Q: What does PBEsol give for CoNiVSi3 [I2_12_12_1]?
A: The bulk modulus is 191 GPa.

Q: What does TASK give for RbAs [Cmcm] (remark: doubtful: the k-mesh, or the interpolation on it, may be too coarse)?
A: The mean Fermi velocity is 3.826 10⁵ m/s.

Task: estimate the r²SCAN result for BaYZn2Ge2 [P-3m1].
Answer: calculated band gap 0.00 eV

Q: What does EAM (force field) give for Zr8Pt2AgAu [I4/mmm] (-0.8% isotropic strain within the (100) plane) (remark: without LO-TO splitting)?
A: The highest zone-center phonon is 188 cm⁻¹.

Q: What does PBEsol+D3(BJ)-ATM give for InSn [P4/mmm]?
A: The lowest optical phonon at the zone centre (negative if imaginary) is 30.00 cm⁻¹.

Q: What does PBEsol give for RbLiMgO2 [C2/m] (remark: doubtful)?
A: The hole mass (harmonic mean over directions) is 3.006 m_e.

Q: What does r2SCAN+D3(BJ)-ATM give for K2ZnCl4 [I4/mmm] (on the lattice of Rb2ZnCl4)?
A: The calculated band gap is 3.83 eV.

Q: What does HSE06 give for NbW4RuC6 [P-6m2] (remark: doubtful: it includes the strain energy of another functional's geometry)?
A: The formation energy is -0.05 eV per atom.

Q: What does r²SCAN give for LuSc2Ga2N5 [R-3m]?
A: The volume is 11.0 Å³ per atom.

Task: estimate the RPA@r2SCAN result for LiLaNBr [R3m] (remark: doubtful: it includes the strain energy of another functional's geometry).
Answer: formation energy -1.49 eV per atom

Q: What does HSE06 give for NaLi2As [R3m]?
A: The calculated band gap is 0.95 eV.

Q: What does PBEsol give for K2MgBrClI2 [Immm]?
A: The formation energy is -1.68 eV per atom.